| formula | symmetry | method | result |
|---|---|---|---|
| PN2F5 | Immm | HSE06+D3 | calculated VBM–CBM gap 9.21 eV |
| AlMn₃V₂ | P4/mmm | PET-OMat-S (machine-learned potential) | elastic modulus C44 85.28 GPa; Poisson's ratio from the Hill-averaged bulk and shear moduli 0.227; longitudinal wave velocity of the polycrystalline aggregate 6.425 km/s; transverse acoustic velocity v_T in polycrystalline form 3.818 km/s; Debye temperature (elastic) 546.7 K |
| TaMnGa | I4mm | r2SCAN meta-GGA | net spin moment 0.57 μ_B/atom |
| SnCdCs₂TeSe₃ | Cm | r²SCANh | calculated VBM–CBM gap 2.59 eV |